First-principles data

formula  space group  case  functional  result
ordered Sn0.375Si0.625  P3m1  -  PBEsol  lattice constant a 4.076 Å; lattice constant c 13.78 Å
Pd2AuAg  P2/m  Pt substituting for Pd (next to 2 Ag, 4 Au and 6 Pd), 1 in 16  PBEsol  lattice constant a 4.845 Å; lattice constant b 2.806 Å; lattice constant c 4.868 Å; mean distance from the doped site to its 12 nearest neighbours 2.803 Å; change in volume per atom 0.052 %